Task: estimate the r2SCAN result for InAl [P21/m].
Answer: Bader partial charge averaged over In sites -0.09 e and Bader partial charge averaged over Al sites 0.09 e